At the DFT (r2SCAN) level, KNaPb4Bi2Se4S4 (space group P2/m) shows a density of 6.47 g/cm³, an energy above competing phases of 17 meV/atom and a cohesive energy of 3.25 eV/atom.